Crystal & System & Method & Remark & TS bond distance of the F–F bond cleaved in the reaction [Å] \\
\hline
Si$_{0.5}$Ge$_{0.5}$(100)(2×1) with two F per dimer (one on each atom) & etch step F2(g) → F (on a further Ge) + F (on the site's neighbour Si and a further Ge), with the surface's Si-Ge parted (the first reaction of F2 near the Si-Si back bond of (*Si)2SiF2; once the site has reacted with 1 F2), near the site: one Si that starts bonded to Si at 2.33, Ge at 2.39, Ge at 2.39 and Ge at 2.40 Å, 1.22 nm² cell & r2SCAN+rVV10 & one random arrangement of the alloy & 1.43 \\
dimerized Si(100)-(2×1) with one terminal Si-F bond per dimer atom & etch step F2(g) → F (on a further Si) + F (on the site's neighbour Si and the site's own Si), with the surface's Si-Si (the named bond) parted (the first reaction of F2 near the Si-Si back bond of (*Si)2(*SiF)SiF; biaxially strained by -2%), simulation cell of 1.14 nm² & r2SCAN+rVV10 & - & 1.44 \\